r2SCAN+rVV10 gives a neutral Pd-on-Au antisite (site 1 of 2) in MnPd12Au3 [P4/mmm] (32-atom cell, from the pure elements) (remark: doubtful: it includes the strain energy of another functional's geometry) a formation energy of 0.33 eV. r2SCAN predicts that Sr8TeSe5 [C2/m] has a calculated band gap of 0.00 eV.